DFT results

KBe2F5 (I-42m) / r2SCAN+rVV10 / net magnetic moment μ: 0.00 μB/atom
Ca$_3$EuH$_2$N$_2$ (#160) / r²SCAN (remark: the magnetic order is undecided) / net magnetic moment μ: 0.88 μB/atom